## In4Ga2P3As3 (P3m1, trigonal), at 2 GPa
PET-OMat-S (machine-learned potential) results
volume: 25.3 Å³ per atom